Crystal; System; Theory; Remark; Result
loss of one H atom from adsorbed CH3CH(CH3)OH to the Mo(110) surface, leaving CH3C(CH3)OH* and H*, at a chlorine precoverage of 8.0 atoms per nm²; slab area 1.12 × 10⁻¹⁴ cm² per cell; RPBE//rev-vdW-DF2; "the layer rearranges into a higher form than its reference, and a lower one may exist; the barrier may be too low, as DFT didn't follow the whole path; the reactant is unbound in this method, so this means little"; activation energy from the adsorbed reactant 1.59 eV
reaction HCOOH* → HCO* + OH* on Ru(10-15) precovered with 1.2 dmpd per nm²; 1.69 nm² cell, dmpd: 2,4-dimethylpentadienyl; optB88-vdW//rev-vdW-DF2; the same calculation in rev-vdW-DF2 missed its lab check on clean surfaces' barriers; "activation energy from the adsorbed reactant 0.39 eV; reverse activation barrier from the separately adsorbed products 1.31 eV"
Ir(CH2CHCH2)3* → Ir(CH2CHCH2)2(CH2CHCH)* + H* on Ir(211) precovered with 7.7 NH/nm²; slab area 1.82 × 10⁻¹⁴ cm² per cell; rev-vdW-DF2; "this method missed its lab check on clean surfaces' barriers; the layer rearranges into a higher form than its reference, and a lower one may exist"; "activation energy from the adsorbed reactant 0.24 eV; apparent activation barrier, referenced to the gas-phase reactant -1.62 eV; coverage-induced shift of the transition-state energy from its clean-surface value, both relative to the gas phase 3.73 eV"
surface reaction SiCl4(a) → SiCl3(a) + Cl(a) on the Si termination of CoSi2(111) in the presence of 16.1 preadsorbed Si atoms per nm²; slab area 1.12 × 10⁻¹⁴ cm² per cell; r2SCAN+rVV10//rev-vdW-DF2; the same calculation in rev-vdW-DF2 missed its lab check on clean surfaces' barriers; "activation energy from the adsorbed reactant 0.91 eV; apparent activation barrier, referenced to the gas-phase reactant 0.53 eV"
splitting of chemisorbed CH3OH into adsorbed CH3O and a hydrogen adatom on Al-terminated NiAl(100); -; optB88-vdW//rev-vdW-DF2; the same calculation in rev-vdW-DF2 missed its lab check; "activation energy from the adsorbed reactant 0.22 eV; apparent activation barrier, referenced to the gas-phase reactant -0.84 eV"
surface reaction Rh(acac)(CO)2* → Rh(acac)(CO)* + CO* at the Rh(100) surface; acac: acetylacetonate; r2SCAN+rVV10//rev-vdW-DF2; the same calculation in rev-vdW-DF2 missed its lab check; "activation energy from the adsorbed reactant 0.20 eV; apparent activation barrier, referenced to the gas-phase reactant -4.67 eV"